First-principles data

rhombohedral vanadium sesquioxide
functional: AM05
net magnetic moment μ: 0.5 Bohr magnetons per atom

Eu4MgZn3Ge4 (space group Imm2, No. 44)
functional: r2SCAN meta-GGA
net magnetic moment μ: 2.3 Bohr magnetons per atom

V6PdGa (space group Pm-3, No. 200)
functional: AM05
net magnetic moment μ: 0.0 Bohr magnetons per atom

Eu2H3F (space group P-3m1, No. 164)
functional: mTASK
net magnetic moment μ: 2.3 Bohr magnetons per atom

Sc6IrCo5 (space group Cmmm, No. 65), ε_[001] = +4.5%, uniaxial
functional: MS-PBEl
net magnetic moment μ: 0.1 Bohr magnetons per atom

Co3Pd2Fe3 (space group P3m1, No. 156)
functional: AM05
net magnetic moment μ: 1.7 Bohr magnetons per atom

Fe4O5 (space group I4/m, No. 87)
functional: GGA-PBEsol
net magnetic moment μ: 1.9 Bohr magnetons per atom

RuCoCuAl (space group P4mm, No. 99), +1.5% shear, axes [001] and [110]
functional: DFT-LDA
net magnetic moment μ: 0.4 Bohr magnetons per atom

hexagonal Laves phase PuOs2, +0.75% shear, axes [1-100] and [11-20]
functional: GGA-PBEsol
net magnetic moment μ: 1.5 Bohr magnetons per atom

Ca2RhAlO6 (space group C2/m, No. 12)
functional: TPSS
net magnetic moment μ: 0.2 Bohr magnetons per atom

Co5Al4Ge (space group P4/mmm, No. 123)
functional: WC
net magnetic moment μ: 0.1 Bohr magnetons per atom

BaMn2F6 (space group P-31m, No. 162), at the lattice parameters of SrMn2F6
functional: GGA-PBEsol
net magnetic moment μ: 1.1 Bohr magnetons per atom